First-principles data

Task: estimate the r²SCAN result for Ag_{Ti} in columbite TiO2 (1 in 8).
Answer: substitution energy E_sub 11.59 eV

Q: What does r2SCAN+SOC give for Ga_{Sn} in MgAg2SnSe4 (I-4) (1 in 4) (remark: doubtful: it includes the strain energy of another functional's geometry)?
A: The substitution energy E_sub is 0.03 eV.

Q: What does MACE-MPA-0 (machine-learned potential) give for Pb_{Sn} in Ruddlesden–Popper Ba3Sn2O7 (1 in 4)?
A: The substitution energy E_sub is 2.56 eV.

Task: estimate the optPBE-vdW result for As_{S} (site 3 of 3) in Hf2PtS6 (P-3m1) (1 in 24).
Answer: substitution energy E_sub 2.92 eV

Q: What does PET-OMat-S (machine-learned potential) give for Cd substituting for Pt in fluorite-type PtSn2 (Fm-3m) (1 in 8)?
A: The substitution energy E_sub is 2.04 eV.

Task: estimate the PBEsol result for Si_{P} in In3GaPSb3 (R3m) (1 in 4).
Answer: substitution energy E_sub 0.93 eV

Task: estimate the r²SCAN result for Lu_{Sr} (3-fold site) in Sr2ZnAsBi (P-1) (1 in 12).
Answer: substitution energy E_sub 0.92 eV

Task: estimate the PBEsol result for Au_{Cu} in CuFeCoGe2 (P2/c) (1 in 6).
Answer: substitution energy E_sub 0.54 eV

Task: estimate the SOGGA result for Pb_{Ga} (site 4 of 7) in Ga7N3P4 (Cm) (1 in 21).
Answer: substitution energy E_sub 2.94 eV

Task: estimate the r2SCAN+rVV10 result for Ir substituting for Cr in Cr3Si (Pm-3n) (1 in 24).
Answer: substitution energy E_sub 0.36 eV

Task: estimate the PBEsol result for Ga_{Ge} (site 4 of 4) in Sn5Ge7 (P-4m2) (1 in 14).
Answer: substitution energy E_sub -0.01 eV

Task: estimate the PBEsol result for Hg_{Ga} (site 2 of 2) in InGa2Al3Sb6 (Cm) (1 in 6) (remark: doubtful).
Answer: substitution energy E_sub 0.73 eV